Calculated properties

compound	space group	case	observed	theory	calculated E_gap [eV]
Mg2CdZn5O8	Cm	+1% biaxial strain in the (001) plane	-	HSE06@PBE	2.49
SiO2	P3121	at 5 GPa	SiO2 (quartz, P3121) at ambient pressure: band gap = 9.0 eV (approximate)	GW (G0W0@PBE)	8.88